CuPt$_{2}$Si (Fmmm)
functional: PET-OMat-S (machine-learned potential)
formation energy from the elements: -0.41 eV per atom

Cd2TeSO8 (P-4m2)
functional: HSE06
formation energy from the elements: -1.13 eV per atom

BaFeO$_{6}$ScSr (F$\bar{4}$3m)
functional: r²SCAN
formation energy from the elements: -2.77 eV per atom

Y2HfIr3 (P4/mmm)
functional: LAK
formation energy from the elements: -1.03 eV per atom

Al$_{6}$AsN$_{3}$P$_{2}$ (Pmm2)
functional: PBEsol
formation energy from the elements: -0.54 eV per atom

BaCr$_{4}$InO$_{7}$ (F$\bar{4}$3m)
functional: PBEsol
formation energy from the elements: -1.63 eV per atom

SrP (C2/m)
functional: r²SCAN
remark: doubtful
formation energy from the elements: -1.04 eV per atom

In3Se2S2 (C2/m)
functional: PBEsol
formation energy from the elements: -0.50 eV per atom

CrMn$_{3}$Te$_{8}$ (R$\bar{3}$m)
functional: BEEF-vdW
remark: doubtful: it includes the strain energy of another functional's geometry
formation energy from the elements: -0.21 eV per atom

FePtPdCu (F-43m)
functional: r²SCAN
formation energy from the elements: -0.23 eV per atom

B$_{3}$In$_{4}$P$_{7}$ (Imm2)
functional: PET-MAD-S 1.6 (machine-learned potential)
formation energy from the elements: -0.11 eV per atom

CrCu$_{2}$Se$_{4}$Si (I$\bar{4}$2m)
functional: PBEsol
formation energy from the elements: -0.22 eV per atom

TiNiZn4Cd2 (P4/mmm)
functional: MACE-MPA-0 (machine-learned potential)
remark: doubtful: it relaxed to a cell whose proportions differ from the given one's by over 8%
formation energy from the elements: -0.02 eV per atom

Ga4AlPN6 (R3)
functional: RPA@r²SCAN
formation energy from the elements: -0.51 eV per atom

MgGeO3 (R3), R3 order with 62% unlike pairs
functional: PBEsol
formation energy from the elements: -2.13 eV per atom
lab value: MgGeO3 (phase not stated): formation enthalpy -1208.3 kJ/mol (298 K)

Co$_{2}$Cu$_{7}$Sn$_{3}$ (P3m1)
functional: PBEsol
formation energy from the elements: 0.07 eV per atom

Hf2PtGe (P21/m)
functional: r²SCAN
formation energy from the elements: -0.94 eV per atom

As$_{2}$CdCs$_{2}$Zn (P$\bar{4}$m2)
functional: SCAN
formation energy from the elements: -0.47 eV per atom

Sr2ZnGa (R3m)
functional: PBEsol
formation energy from the elements: -0.28 eV per atom

IrRuY (Imma)
functional: SCAN
remark: doubtful: it includes the strain energy of another functional's geometry
formation energy from the elements: -0.68 eV per atom

P$_{2}$PtU (P4/nmm)
functional: r²SCAN
remark: doubtful
formation energy from the elements: -0.85 eV per atom

Al$_{5}$Co$_{2}$Ir$_{2}$Rh (P4/mmm)
functional: r²SCAN
formation energy from the elements: -0.88 eV per atom

KAlSTe (I212121)
functional: HSE06
remark: doubtful: it includes the strain energy of another functional's geometry
formation energy from the elements: -1.11 eV per atom

C$_{2}$GaNb$_{4}$P (P$\bar{6}$m2)
functional: optPBE-vdW
formation energy from the elements: -0.72 eV per atom

FeMoP$_{2}$Sr (I$\bar{4}$m2)
functional: r²SCAN
formation energy from the elements: -0.76 eV per atom

Al$_{3}$GaRu$_{2}$ (C2)
functional: r²SCAN
formation energy from the elements: -0.70 eV per atom

GaSe$_{4}$Sr$_{2}$ (P2$_{1}$/c)
functional: rev-vdW-DF2
remark: doubtful: it includes the strain energy of another functional's geometry
formation energy from the elements: -1.41 eV per atom

CoNbPb (P$\bar{6}$2m)
functional: r²SCAN
remark: doubtful: it includes the strain energy of another functional's geometry
formation energy from the elements: 0.31 eV per atom

Co$_{2}$NiPtTi$_{2}$W$_{2}$ (Cmmm)
functional: vdW-DF-cx
remark: doubtful: it includes the strain energy of another functional's geometry
formation energy from the elements: -0.24 eV per atom

Cd$_{2}$S$_{2}$TeZn (P3m1)
functional: PBEsol
formation energy from the elements: -0.48 eV per atom

Ba$_{2}$IrS$_{6}$ (Fm$\bar{3}$m)
functional: MS-PBEl
formation energy from the elements: -0.68 eV per atom

S$_{2}$Se$_{2}$Sr$_{5}$Te (Immm)
functional: LDA
remark: doubtful: it includes the strain energy of another functional's geometry
formation energy from the elements: -2.20 eV per atom